DFT results

At the PBEsol, for the best-conducting or the mean polarisation level, cubic perovskite BaNbO₃ (wavelength: 633, thickness: 10) shows an Epl of the lowest plasmon mode (best-conducting or average polarization) of 2.04 eV.
According to r2SCAN, for the best-conducting or the mean polarisation, In₂NbS₂ (space group #160) (wavelength: 633, thickness: 10) has an Epl of the lowest plasmon mode (best-conducting or average polarization) of 4.08 eV.
At the r2SCAN+rVV10, for the best-conducting or the mean polarisation level, YCBr (space group C2/m) shows an Epl of the lowest plasmon mode (best-conducting or average polarization) of 2.44 eV.
At the r2SCAN, for the best-conducting or the mean polarisation level, LiScSi (space group #189) shows an Epl of the lowest plasmon mode (best-conducting or average polarization) of 15.17 eV.
According to PBEsol, for the best-conducting or the mean polarisation, NiSiTe (space group #216) (wavelength: 633, thickness: 10) (remark: above a zero of ε1 at 0.13 eV that is too damped to count) has an Epl of the lowest plasmon mode (best-conducting or average polarization) of 18.16 eV.
According to r2SCAN, for the best-conducting or the mean polarisation, CaMgPd (space group P-62m) (wavelength: 633, thickness: 10) has an Epl of the lowest plasmon mode (best-conducting or average polarization) of 8.82 eV.
According to r2SCAN+rVV10, for the best-conducting or the mean polarisation, zinc telluride (space group #63) has an Epl of the lowest plasmon mode (best-conducting or average polarization) of 15.75 eV.
At the r2SCAN, for the best-conducting or the mean polarisation level, PtAlGe (space group #216) shows an Epl of the lowest plasmon mode (best-conducting or average polarization) of 16.99 eV.
At the r2SCAN, for the best-conducting or the mean polarisation level, CaNiGa₂ (space group #63) shows an Epl of the lowest plasmon mode (best-conducting or average polarization) of 13.66 eV.
At the PBEsol, for the best-conducting or the mean polarisation level, cubic Laves phase SrPd₂ (space group #227) (wavelength: 633, thickness: 10) (remark: above a zero of ε1 at 0.49 eV that is too damped to count) shows an Epl of the lowest plasmon mode (best-conducting or average polarization) of 7.87 eV.
According to r2SCAN, for the best-conducting or the mean polarisation, CuAsTe (space group P21/m) has an Epl of the lowest plasmon mode (best-conducting or average polarization) of 16.79 eV.
At the PBEsol, for the best-conducting or the mean polarisation level, LiMo6S8 (space group R-3) (wavelength: 555, thickness: 200) (remark: above a zero of ε1 at 0.87 eV that is too damped to count) shows an Epl of the lowest plasmon mode (best-conducting or average polarization) of 21.80 eV.